| formula | space group | case | method | remark | result |
|---|---|---|---|---|---|
| NbW2CN2(11-20) surface | No. 187 | 7.2 Å thin film | DFT (PBE) | - | density of states within about 0.2 eV of the Fermi level 0.461 states/eV per atom |
| fluorite-type PtSn2(111) surface | No. 225 | 14.9 Å thin film | AM05 | - | density of states within about 0.2 eV of the Fermi level 0.457 states/eV per atom |
| face-centered cubic gold | - | - | DFT (PBE) | - | density of states within about 0.2 eV of the Fermi level 0.275 states/eV per atom; mean Fermi velocity 13.64 10⁵ m/s |
| B20 AuBe(001) surface | - | 7.0 Å thin film | DFT (PBEsol) | - | density of states within about 0.2 eV of the Fermi level 0.308 states/eV per atom |
| intermetallic PdNi(10-10) surface | No. 166 | 6.1 Å thin film | PW91 | - | density of states within about 0.2 eV of the Fermi level 1.507 states/eV per atom; spin polarisation near the Fermi level -77.02 %; largest spin moment on one atom 0.883 μB |
| TiGaSb (titanium gallium antimonide) | No. 43 | (100) facet, 5.3 Å thin film | DFT (PBE) | - | density of states within about 0.2 eV of the Fermi level 0.834 states/eV per atom |
| intermetallic NiCuAl2(110) surface | No. 123 | 4.1 Å thin film | DFT-LDA | - | density of states within about 0.2 eV of the Fermi level 0.348 states/eV per atom |
| eta-AuSn4(001) surface | No. 68 | 13.0 Å thin film | optB88-vdW | doubtful | density of states within about 0.2 eV of the Fermi level 0.453 states/eV per atom |
| γ′-TaCo3(111) surface | - | 4.1 Å thin film | DFT (PBEsol) | - | density of states within about 0.2 eV of the Fermi level 1.880 states/eV per atom |
| scandium nitride (ScN) | - | (001) film, thickness ≈ 11 Å | WC | - | density of states within about 0.2 eV of the Fermi level 0.015 states/eV per atom |
| fcc silver(001) surface | - | 16.0 Å thin film | r2SCAN meta-GGA | - | density of states within about 0.2 eV of the Fermi level 0.244 states/eV per atom |
| Ge5C3 | Cm | - | rev-vdW-DF2 | - | density of states within about 0.2 eV of the Fermi level 0.120 states/eV per atom |
| Ti3CN2(10-10) surface | No. 164 | 10.4 Å thin film | DFT (PBEsol) | - | density of states within about 0.2 eV of the Fermi level 0.392 states/eV per atom |
| TiMo | Cmmm | (100) surface, 14.3 Å film | DFT-LDA | - | density of states within about 0.2 eV of the Fermi level 1.191 states/eV per atom |
| intermetallic CoCuAl(110) surface | No. 216 | 9.7 Å thin film | DFT (PBEsol) | - | density of states within about 0.2 eV of the Fermi level 0.840 states/eV per atom; spin polarisation near the Fermi level -44.13 %; largest spin moment on one atom 1.031 μB |
| ZrTa4C5 | Immm | (010) surface, 4.5 Å film | DFT (PBE) | - | density of states within about 0.2 eV of the Fermi level 0.450 states/eV per atom |
| Fe2Ni3 | C2/m | (100) surface, 7.1 Å film | DFT (PBEsol) | - | density of states within about 0.2 eV of the Fermi level 1.064 states/eV per atom; spin polarisation near the Fermi level -66.80 %; largest spin moment on one atom 2.894 μB |
| MgCuZnO3 (magnesium copper zinc oxide) | No. 156 | - | r2SCAN meta-GGA | - | density of states within about 0.2 eV of the Fermi level 0.406 states/eV per atom; spin polarisation near the Fermi level -91.79 %; largest spin moment on one atom 0.630 μB |
| orthorhombic platinum silicide(001) surface | - | 8.9 Å thin film | r2SCAN meta-GGA | doubtful | density of states within about 0.2 eV of the Fermi level 0.389 states/eV per atom |
| CoNiGeSi | - | (001) film, roughly 9 angstroms thick, using the ordered phase's crystallographic axes | DFT-LDA | - | density of states within about 0.2 eV of the Fermi level 0.460 states/eV per atom |
| TiFeB2 | Pmn21 | (100) surface, 9.1 Å film | r2SCAN meta-GGA | not the ground state | density of states within about 0.2 eV of the Fermi level 0.491 states/eV per atom; spin polarisation near the Fermi level 1.53 %; largest spin moment on one atom 1.988 μB |
| O1-cobalt dioxide | No. 164 | sheet, layer count 3 | r²SCAN+rVV10 | - | density of states within about 0.2 eV of the Fermi level 0.655 states/eV per atom; spin polarisation near the Fermi level -97.47 %; largest spin moment on one atom 0.718 μB |
| titanium oxybromide (TiOBr) | No. 59 | sheet, layer count 2 | rev-vdW-DF2 | - | density of states within about 0.2 eV of the Fermi level 0.561 states/eV per atom |
| MnCo2 | P-3m1 | - | r2SCAN meta-GGA | - | density of states within about 0.2 eV of the Fermi level 1.428 states/eV per atom; mean Fermi velocity 3.082 10⁵ m/s |
| TiS | P-6m2 | - | DFT (PBE) | doubtful | density of states within about 0.2 eV of the Fermi level 0.189 states/eV per atom |
| intermetallic CoCu | No. 187 | - | DFT (PBE) | - | density of states within about 0.2 eV of the Fermi level 0.978 states/eV per atom; mean Fermi velocity 3.274 10⁵ m/s; spin polarisation near the Fermi level -65.55 %; largest spin moment on one atom 1.532 μB |
| AgInBi | Imm2 | - | AM05 | - | density of states within about 0.2 eV of the Fermi level 0.427 states/eV per atom; mean Fermi velocity 9.467 10⁵ m/s |
| ordered Hf0.5Ti0.5WO4(010) surface | No. 65 | 10.3 Å thin film | DFT (PBEsol) | - | density of states within about 0.2 eV of the Fermi level 0.537 states/eV per atom |
| TiBr3 | R-3 | sheet, 1 layer | DFT-LDA | - | density of states within about 0.2 eV of the Fermi level 0.750 states/eV per atom; spin polarisation near the Fermi level 99.91 %; largest spin moment on one atom 1.057 μB |
| Ga3AsSb2(11-20) surface | No. 156 | 6.3 Å thin film | DFT (PBEsol) | doubtful | density of states within about 0.2 eV of the Fermi level 0.067 states/eV per atom |
| hafnium ditelluride (HfTe2) | No. 164 | sheet, layer count 5 | DFT-LDA | - | density of states within about 0.2 eV of the Fermi level 0.305 states/eV per atom |
| intermetallic AgCuSn | - | (001) film, approximately 13 Å thick, with Au on the outermost Sn sites | DFT (PBEsol) | - | density of states within about 0.2 eV of the Fermi level 0.397 states/eV per atom |